First-principles data

When the (001) ZrF4 surface (P2_1/c) (15.3 Å slab) is calculated with HSE, the calculated VBM–CBM gap is 7.1 eV.
When the (0001) surface of MnNi3 (R-3m) (10.1 Å film) is calculated with GGA-PBEsol, the calculated VBM–CBM gap is 0.0 eV. As measured, bulk MnNi3 (ordered fcc, Pm-3m) has a band gap of 0 eV (metallic, no gap).
We ran HISS on the (001) Ti6CO2 surface (Pnnm) (8.9 Å slab) and found that its calculated VBM–CBM gap is 0.0 eV.
When the (100) ordered Mg0.4Hg0.2Zn0.4Se surface (I-4m2) (8.3 Å slab) is calculated with HSEsol, the calculated VBM–CBM gap is 2.2 eV.